Computed values

We ran r2SCAN on diffusion of zinc-site copper via zinc vacancies in wurtzite zinc oxide (path: the lowest for long-range travel within one plane, charge -2) (remark: a rival form or path lies close; the supercell may bias an open shell's anisotropy; not checked against measurements) and found that its minimum eigenvalue of ΔPij = Pij(saddle) − ⟨Pij(ground state)⟩, averaged over orientations, P being the elastic dipole tensor (positive for expansion) is -11.1 eV, its intermediate principal component of the activation elastic dipole, saddle point minus orientation-averaged ground state (positive if it expands the crystal) is -4.4 eV and its largest principal value of the saddle-point elastic dipole tensor relative to the orientationally averaged ground-state dipole tensor (positive for lattice expansion) is -0.7 eV.
When the reaction Mo(CH2CHCH2)Cp(CO)2* → Mo(CH2CHCH2)(CO)2* + (Cp)* on Mo(110) precovered with 2.9 CH2CHCH2 per nm² (1.75 nm² cell) is calculated with r2SCAN+rVV10//rev-vdW-DF2 (remark: the same calculation in rev-vdW-DF2 missed its lab check on clean surfaces' barriers; the layer rearranges into a higher form than its reference, and a lower one may exist; an adsorbed state may be short-lived; the search may have missed a lower arrangement of the layer; a lower path may have been missed; only an estimate, as no saddle converged; DFT didn't follow the whole path), the energy barrier for the surface reaction from the adsorbed initial state is 3.12 eV.